First-principles data

Task: estimate the perturbation theory (r2SCAN) result for chalcopyrite copper gallium telluride (space group #122).
Answer: electronic contribution to the dielectric constant as entered in AMSET 11.5

Q: What does Boltzmann transport at a constant relaxation time (r2SCAN's bands fitted to HSE06's, with spin-orbit coupling) give for Sn3As4 (space group P-43m) (temperature: 900, bands: hse06)?
A: The S (undoped, T = 900 K) is -220 μV/K.